Calculated properties

According to TM, Ag3In2 (P-3m1) has an average DOS within approximately ±0.2 eV of the Fermi level of 0.261 states/eV per atom. According to hybrid DFT (HSE06), CdMnS2 (Cm) ((100) in-plane biaxial strain of -0.5%) has a magnetization M of 0.0 μB/atom. At the DFT (r2SCAN) level, Sr2ZrTiO6 (P4/mmm) (cell parameters taken from Ba2ZrTiO6) shows a photon energy at which the absorption coefficient reaches 10 μm⁻¹ of 3.415 eV, a R at 589 nm of 15.97 %, a refractive index at a wavelength of 589 nm of 2.331, a k (589 nm) of 0.000, a refractive index at a wavelength of 193 nm of 2.330 and a k (193 nm) of 0.968. At the EV93 level, Co2NiMoO6 (R3) shows a magnetization M of 0.4 μB/atom. According to DFT (PBEsol), Fe4PtMn4 (I4/mmm) has a ΔEf of 0.0 eV atom⁻¹. According to DFT (r2SCAN), KBaSb (P-62m) has an incompressibility of 24 GPa. According to DFT (r2SCAN), VCrB2 (Amm2) (+2.25% biaxial strain in the (001) plane, other dimensions held) has a computed bandgap of 0.0 eV. At the DFT (r2SCAN) level, Ag2HgSnSTe3 (Cm) ((010) in-plane biaxial strain of -1.6%) shows a largest S–ligand distance in the first coordination shell of 2.744 Å and a perpendicular strain ε⊥ along the (010) normal of 1.469 %. At the PET-MAD-S 1.6 (machine-learned potential) level, Ti2WB2 (P4/mbm) shows a Hill shear modulus of 152.4 GPa, a Hill-averaged Young's modulus of 367.1 GPa, a C11 of 425.8 GPa, a C12 of 100.3 GPa, a C13 of 110.4 GPa and a C33 of 368.5 GPa. At the r2SCAN-L level, CaPdO3 (P63/mmc) shows a direction-averaged hole mass mh (harmonic mean) of 2.165 m0. According to DFT (PBEsol), Pb4SSe2Te (F222) (remark: doubtful) has a k (589 nm) of 3.811. According to DFT (LDA), HfV2SnS8 (P2/m) (cell parameters taken from TiV2SnS8) has a magnetization M of 0.1 μB/atom. According to SOGGA11, La2Co2PbGe3Si2 (Cm) has an average DOS within approximately ±0.4 eV of the Fermi level of 0.395 states/eV per atom. According to hybrid DFT (HSE06), Cu5Al4 (I4/mmm) (remark: doubtful: it includes the strain energy of another functional's geometry) has a ΔEf of -0.2 eV atom⁻¹. According to PET-OMat-S (machine-learned potential), Mn2FePtNi2 (P3m1) has a lowest ω_opt(Γ) (< 0 if imaginary) of 100.0 1/cm. According to DFT (r2SCAN), ZrCrSi4C6 (Pmm2) (-3% uniaxial strain parallel to [001]) has an average DOS within approximately ±0.4 eV of the Fermi level of 0.136 states/eV per atom, a spin polarization near the Fermi level of 58.20 %, a highest spin magnetic moment among all atomic sites of 2.098 μB, a strain energy Es of 8.047 meV/atom and a uniaxial normal stress (compression negative) of -7.245 GPa. According to hybrid DFT (HSE06), AgAlSiSe4 (I-4) has a lattice parameter a of 5.842 Å, a lattice parameter c of 10.23 Å, a calculated density of 4.554 g/cm^3 and an average nearest-neighbor distance of 2.360 Å. At the DFT (r2SCAN) level, Sr5PbTe6 (P-31m) shows a Hill shear modulus of 20.74 GPa, a Hill-averaged Young's modulus of 52.08 GPa, a C11 of 56.43 GPa, a C12 of 25.15 GPa and a C13 of 21.47 GPa. According to PBEsol+SOC, BaIrPb (P4/nmm) (pressurized to 8 GPa) has an average DOS within approximately ±0.2 eV of the Fermi level of 0.718 states/eV per atom. At the DFT (PBEsol) level, K4Cu2PSb (Amm2) (remark: without LO-TO splitting) shows a highest optical phonon frequency at Γ of 362 1/cm. At the rev-vdW-DF2 level, Ba2SBr2 (R-3m) shows a me* of 0.76 m0. At the PBEsol0 level, TiSn2S3Se3 (R3) (+2% uniaxial strain parallel to [11-20]) shows a computed bandgap of 1.4 eV. According to DFT (PBEsol), Li2BaGeO4 (I-42m) has a lattice parameter a of 5.377 Å, a lattice parameter c of 7.083 Å, a calculated density of 4.667 g/cm^3 and an average nearest-neighbor distance of 1.957 Å. At the optPBE-vdW level, Cr4AgCdSe8 (F-43m) shows an atomic volume of 23 Å³/atom.